Computed values

Formula; Symmetry; Theory; Minimum first-shell distance around Cu [Å]; Longest Cu–X distance (X = first-shell neighbor) [Å]
In₃Cu₅O₄; No. 12; PBE; 1.847; 1.867
CoCu; No. 12; PBE; 2.458; 2.642